Computed values

* BaMg2Bi2 [P-3m1], holes: r²SCAN+SOC (remark: The undoped crystal's own electrons and holes change the coefficient by 10 μV/K or more up to 10¹⁸ per cm³ at 600 K and up to 10¹⁹ at 900 K, and the second set's often at heavier doping and lower temperature too. Those values hang on the gap, and on giving electrons and holes the same relaxation time. r2SCAN usually makes a gap too narrow. HSE06 gives these bands a gap of 0.50 eV) peak τ-scaled power factor σS²/τ at 900 K under the constraint abs(S) ≥ 100 μV K⁻¹ 22 ×10¹⁰ W/(m K² s)
* ZnCd2Se2S [Cmc21, No. 36], electrons as charge carriers: r²SCAN+SOC maximum power factor divided by relaxation time at 300 K 1.4 ×10¹⁰ W/(m K² s), maximum power factor divided by relaxation time at 600 K 3.9 ×10¹⁰ W/(m K² s), maximum power factor divided by relaxation time at 900 K 7.1 ×10¹⁰ W/(m K² s)
* YCuW2O8 [P-1], holes: r²SCAN+SOC (remark: The undoped crystal's own electrons and holes change the coefficient by 10 μV/K or more up to 10¹⁸ per cm³ at 900 K, and the second set's often at heavier doping and lower temperature too. Those values hang on the gap, and on giving electrons and holes the same relaxation time. r2SCAN usually makes a gap too narrow. HSE06 gives these bands a gap of 2.35 eV) maximum power factor divided by relaxation time at 300 K 7.1 ×10¹⁰ W/(m K² s), maximum power factor divided by relaxation time at 600 K 11 ×10¹⁰ W/(m K² s), maximum power factor divided by relaxation time at 900 K 10 ×10¹⁰ W/(m K² s)
* SeS2 [C2], electrons: HSE06+SOC peak τ-scaled power factor σS²/τ at 300 K under the constraint abs(S) ≥ 100 μV K⁻¹ 9.8 ×10¹⁰ W/(m K² s)
* Sn2Nb2O7 [C2/m], holes: r²SCAN+SOC maximum power factor divided by relaxation time at 300 K 6.6 ×10¹⁰ W/(m K² s), maximum power factor divided by relaxation time at 600 K 17 ×10¹⁰ W/(m K² s), maximum power factor divided by relaxation time at 900 K 30 ×10¹⁰ W/(m K² s)
* GaCo4CuS8 [F-43m, No. 216], positive charge carriers (holes): r²SCAN+SOC (remark: The undoped crystal's own electrons and holes change the coefficient by 10 μV/K or more up to 10¹⁸ per cm³ at 600 K and up to 10²⁰ at 900 K, and the second set's often at heavier doping and lower temperature too. Those values, of which some even have their sign reversed, hang on the gap, and on giving electrons and holes the same relaxation time. r2SCAN usually makes a gap too narrow. HSE06 gives these bands a gap of 1.56 eV) maximum power factor divided by relaxation time at 300 K 30 ×10¹⁰ W/(m K² s), maximum power factor divided by relaxation time at 600 K 41 ×10¹⁰ W/(m K² s), maximum power factor divided by relaxation time at 900 K 42 ×10¹⁰ W/(m K² s)
* AgErS2 [I41md, No. 109], electrons as charge carriers: HSE06 maximum power factor divided by relaxation time at 300 K 8.9 ×10¹⁰ W/(m K² s), maximum power factor divided by relaxation time at 600 K 26 ×10¹⁰ W/(m K² s), maximum power factor divided by relaxation time at 900 K 46 ×10¹⁰ W/(m K² s)
* BaIr2B2 [I4/mmm], holes: r²SCAN+SOC (remark: The undoped crystal's own electrons and holes change the coefficient by 10 μV/K or more up to 10²¹ per cm³ at 300 K, up to 10²¹ at 600 K and up to 10²¹ at 900 K, and the second set's often at heavier doping and lower temperature too. Those values hang on the overlap, and on giving electrons and holes the same relaxation time. r2SCAN can close a real gap. HSE06 gives these bands no gap) maximum power factor divided by relaxation time at 300 K 0.55 ×10¹⁰ W/(m K² s), maximum power factor divided by relaxation time at 600 K 1.9 ×10¹⁰ W/(m K² s), maximum power factor divided by relaxation time at 900 K 3.3 ×10¹⁰ W/(m K² s)
* YGaTe3 [Ama2], electrons: HSE06+SOC maximum power factor divided by relaxation time at 300 K 6.7 ×10¹⁰ W/(m K² s), maximum power factor divided by relaxation time at 600 K 20 ×10¹⁰ W/(m K² s), maximum power factor divided by relaxation time at 900 K 34 ×10¹⁰ W/(m K² s)
* ZnIn2Te4 [I-4], holes: r²SCAN+SOC maximum power factor divided by relaxation time at 300 K 6.1 ×10¹⁰ W/(m K² s), maximum power factor divided by relaxation time at 600 K 18 ×10¹⁰ W/(m K² s), maximum power factor divided by relaxation time at 900 K 34 ×10¹⁰ W/(m K² s)
* Ba2As6O11 [P1, No. 1], positive charge carriers (holes): r²SCAN+SOC (remark: The holes are so heavy that they may hop rather than move in bands, which the calculation assumes) maximum power factor divided by relaxation time at 300 K 5.5 ×10¹⁰ W/(m K² s), maximum power factor divided by relaxation time at 600 K 6.3 ×10¹⁰ W/(m K² s), maximum power factor divided by relaxation time at 900 K 6.8 ×10¹⁰ W/(m K² s)
* HoTlSe2 [R-3m, No. 166], electrons as charge carriers: r²SCAN+SOC maximum power factor divided by relaxation time at 300 K 22 ×10¹⁰ W/(m K² s), maximum power factor divided by relaxation time at 600 K 65 ×10¹⁰ W/(m K² s), maximum power factor divided by relaxation time at 900 K 100 ×10¹⁰ W/(m K² s)